Computed values

r2SCAN on HSE06 geometries predicts that interstitial F next to interstitial H in monoclinic ZrO2 in P21/c (charge +1, spin 1/2, about C1 symmetry, nucleus: Zr with 7 O at 2.05 to 2.28 Å, 4.29 Å from the atom with the most spin) has a quadrupole coupling eQVzz/h of ⁹¹Zr of -27.3 MHz and a net spin on the atom (in its Voronoi cell) of 0.006 electrons.